Computed values

With r2SCAN, we obtain for HgAs2O6 (P-31m) a maximum eigenvalue of the hole effective-mass tensor of 1.33 m_e, an energy separation to the next band at the valence band maximum of 0.04 eV, a minimum same-k energy spacing from the lowest conduction band to the next near the conduction band minimum of 3.98 eV and a minimum splitting between the top two valence bands near the VBM of 0.00 eV.